Simulation summary

C vacancy near the nitrided SiO2/4H-SiC interfaces on both polar faces, 3.8 Å into the 4H-SiC from interface 1, the Si face, (0001), of 4H-SiC against nitrided SiO2, at a site bonded to 4 Si
functional: TASK
remark: one site in one model; the same calculation in HSE06 missed its lab check
transition level above valence band of 4H-SiC (+2/+1): 1.17 eV
transition level above valence band of 4H-SiC (+1/0): 1.33 eV
transition level above valence band of 4H-SiC (0/-2): 2.18 eV